gas-phase reaction Ti(OtBu)4 → Ti(OtBu)3 + OtBu
functional: PBE0-D3(BJ)
d<sub>reactant</sub>(Ti-O), leaving ligand: 1.801 Å
total Mayer-Wiberg bond order to the leaving ligand: 0.95
relaxed bond force constant k<sub>relaxed</sub> for the bond that dissociates: 336 N/m
total Bader charge of the departing ligand in the reactant complex: -0.59 e
electronic dissociation energy to frozen fragments: 442 kJ/mol

the gas-phase reaction Ti(OMe)3(OEt) → Ti(OMe)3 + OEt
functional: PBE0-D3(BJ)
d<sub>reactant</sub>(Ti-O), leaving ligand: 1.785 Å
total Mayer-Wiberg bond order to the leaving ligand: 0.99
relaxed bond force constant k<sub>relaxed</sub> for the bond that dissociates: 370 N/m
total Bader charge of the departing ligand in the reactant complex: -0.57 e
electronic dissociation energy to frozen fragments: 460 kJ/mol